Simulation summary

## Gd2(C2O4)(HPO3)2·4H2O (P-1)
DFT-r2SCAN results
VB1–VB2 splitting in the spin channel of the VBM: 0.04 eV

## tetragonal FeCo2 (I4/mmm, #139)
DFT-r2SCAN results
CIELAB lightness L*: 75
CIE a*: 6
CIELAB b* (+ yellow, − blue): 0.00
C*_ab: 6

## hexagonal TbAuGe (P63mc, #186)
DFT-r2SCAN results
ε_2^inter(3 eV): 12
ε_2^inter(5 eV): 9.0

## NbSbO4 (P-1)
r2SCAN shifted to the HSE06 gap results
refractive index extrapolated to infinite wavelength: 2.25
electronic part of the relative permittivity (ε_el): 5.06
real refractive index (589 nm): 2.33
birefringence Δn at long wavelengths: 0.100
birefringence at a wavelength of 589 nm: 0.111
reciprocal dispersive power: 20
expt.: NbSbO4 (stibiocolumbite, Pna21): refractive index = 2.44 (at 589 nm, middle principal value)

## tetragonal TiCu2Zn3 (P4/mmm, #123)
DFT-r2SCAN results
maximum integrated spin magnetization within an atomic sphere: 0.79 μ_B

## BaCa2RuO5 (Immm)
DFT-r2SCAN results
density of electronic states at ε_F: 0.099 per eV per atom

## tetragonal Pt8Ge (I4/mmm, #139)
DFT-r2SCAN results
ratio of absorption cross-section to particle volume for a small sphere suspended in water at wavelengths of 400 to 700 nm: 12 μm²/μm³
ratio of absorption cross-section to particle volume for a small sphere suspended in water at wavelengths of 700 to 1350 nm: 3.3 μm²/μm³

## monoclinic SbTeSe (C2/m, #12)
r2SCAN+rVV10 results
46 component of the elastic stiffness tensor in Voigt notation: 7.4 GPa

## tetragonal Ca5AuZn2 (I4/mcm, #140)
DFT-r2SCAN results
minimum Zn–Zn interatomic distance: 2.43 Å
Ca–Zn nearest-neighbor distance: 3.04 Å
Ca–Au nearest-neighbor distance: 3.21 Å

## cubic CmO2 (Fm-3m, #225)
DFT-r2SCAN results
bulk modulus: 166 GPa

## AgAuTeSe3 (P21/m)
r2SCAN+rVV10 results
ε_2^inter(0.5 eV): 0.03
ε_2^inter(0.75 eV): 2.3
ε_2^inter(1 eV): 8.4
ε_2^inter(1.25 eV): 15
ε_2^inter(1.5 eV): 21
ε_2^inter(2 eV): 15

## CsKNiI4 (P21/m)
r2SCAN+U+rVV10 results
mean combined spin moment of each Ni atom and the polarization it induces: 2 μ_B

## monoclinic Ca2NiRhO6 (P21/c, #14)
r2SCAN+U results
average volume per atom: 11.2 Å3/atom

## NaNbN2 (R-3m)
DFT-r2SCAN results
hull distance: 12 meV/atom
atomization energy per atom: 5.26 eV atom⁻¹
mass per unit volume: 5.02 g/cm3

## tetragonal LiSrPdAs2 (I-4m2, #119)
DFT-r2SCAN results
enthalpy of formation: -0.96 eV atom⁻¹

## orthorhombic C3H7NO2 (P212121, #19)
r2SCAN+rVV10 results
electron effective mass: 4.70 mₑ

## Sr2MgRh4Sb3 (P-4m2)
DFT-r2SCAN results
11 component of the elastic stiffness tensor in Voigt notation: 132 GPa
12 component of the elastic stiffness tensor in Voigt notation: 71.4 GPa
13 component of the elastic stiffness tensor in Voigt notation: 90.5 GPa
33 component of the elastic stiffness tensor in Voigt notation: 142 GPa
44 component of the elastic stiffness tensor in Voigt notation: 41.7 GPa
66 component of the elastic stiffness tensor in Voigt notation: 34.1 GPa

## orthorhombic La2MgGaSe5 (Cmc21, #36)
r2SCAN+rVV10 results
Ga–Se nearest-neighbor distance: 2.41 Å
Mg–Se nearest-neighbor distance: 2.64 Å
La–Se nearest-neighbor distance: 3.04 Å

## tetragonal FrK2VO4 (I-42m, #121)
r2SCAN+U shifted to the HSE06 gap results
refractive index extrapolated to infinite wavelength: 1.75
electronic part of the relative permittivity (ε_el): 3.07
real refractive index (589 nm): 1.79
birefringence Δn at long wavelengths: 0.011
birefringence at a wavelength of 589 nm: 0.012
reciprocal dispersive power: 32

## monoclinic CoF3 (C2/m, #12)
DFT-HSE06 results
largest absolute integrated magnetization in any Co atomic sphere: 3.15 μ_B
largest absolute integrated magnetization in any F atomic sphere: 0.20 μ_B
expt.: CoF3 (R-3c): ordered moment = 4.4 μB (for Co, 4.2 K)

## tetragonal Sr4ZnIn3 (P4/mmm, #123)
DFT-r2SCAN results
unscreened Drude ħω_p: 4.87 eV
smallest principal Drude plasma energy ħω_p: 4.06 eV
lowest volume plasmon energy E_p: 10.05 eV
−Re(ε)/Im(ε) at a wavelength of 633 nm: 0.62
total solar absorptance of an opaque surface: 33 %
visible light transmission (VLT) through a 10 nm film: 36 %

## monoclinic AgTiO(AsO4) (C2/c, #15)
DFT-r2SCAN results
Ag 4d electron count per atom (filled states): 9.9
barycentre of the filled part of the Ag 4d band referenced to the valence band edge E_v: -1.13 eV
Ti 3d electron count per atom (filled states): 1.9
barycentre of the filled part of the Ti 3d band referenced to the valence band edge E_v: -4.24 eV
As 4s electron count per atom (filled states): 0.5
barycentre of the filled part of the As 4s band referenced to the valence band edge E_v: -9.83 eV

## monoclinic SrIrIn3 (P21/m, #11)
DFT-r2SCAN results
mean Bader effective charge Q_B of Sr: 1.34 e
mean Bader effective charge Q_B of Ir: -1.48 e
mean Bader effective charge Q_B of In: 0.05 e

## BaCaAu3 (Cmcm)
DFT-r2SCAN results
spectral width of the hyperbolic regime: 0.00 eV
mean imaginary dielectric constant ε₂ due to interband transitions at wavelengths of 800 to 2500 nm: 23

## monoclinic Tl2ZrI4Cl2 (C2/m, #12)
r2SCAN+rVV10 results
Tl 6s electron count per atom (filled states): 2.0
barycentre of the filled part of the Tl 6s band referenced to the valence band edge E_v: -4.08 eV
Tl 6p electron count per atom (filled states): 0.8
Zr 4d electron count per atom (filled states): 2.5
I 5p electron count per atom (filled states): 5.2
barycentre of the filled part of the I 5p band referenced to the valence band edge E_v: -1.40 eV

## tetragonal ScPt2In (P4/mmm, #123)
DFT-r2SCAN results
spectral width of the hyperbolic regime: 0.35 eV
mean imaginary dielectric constant ε₂ due to interband transitions at wavelengths of 800 to 2500 nm: 18

## cubic La3Au3Bi4 (I-43d, #220)
r2SCAN+rVV10 results
main component V_zz of the EFG tensor at La: 4.36 ×10²¹ V/m²
asymmetry parameter of the electric field gradient at La: 0.00
La quadrupolar coupling constant C_Q (absolute value): 21.7 MHz
frequency of the uppermost La NQR line: 4.66 MHz
main component V_zz of the EFG tensor at Bi: -49.2 ×10²¹ V/m²
asymmetry parameter of the electric field gradient at Bi: 0.00

## tetragonal Ca2Ir4SnGe3 (P-4m2, #115)
DFT-r2SCAN results
mean Bader effective charge Q_B of Ca: 1.46 e
mean Bader effective charge Q_B of Ir: -1.13 e
mean Bader effective charge Q_B of Sn: 0.73 e
mean Bader effective charge Q_B of Ge: 0.30 e

## tetragonal TaPd3Pt4 (I4/mmm, #139)
DFT-r2SCAN results
real relative permittivity (n² − k²) at 633 nm: -7.9
imaginary part of the dielectric function at 633 nm: 24

## monoclinic Au8Al2Bi (C2/m, #12)
DFT-r2SCAN results
CIELAB lightness L*: 88
CIE a*: 0.00
CIELAB b* (+ yellow, − blue): 1
C*_ab: 1

## monoclinic SnN2F2 (Cm, #8)
r2SCAN+rVV10 shifted to the HSE06 gap results
RI at 589 nm (vibration direction 51° from a): 1.61
refractive index at 589 nm for light polarized along b: 1.66
refractive index at 589 nm at 22° to the c axis: 1.72

## tetragonal Cu2Ge (P4/nmm, #129)
DFT-r2SCAN results
spectral width of the hyperbolic regime: 0.00 eV
mean imaginary dielectric constant ε₂ due to interband transitions at wavelengths of 800 to 2500 nm: 32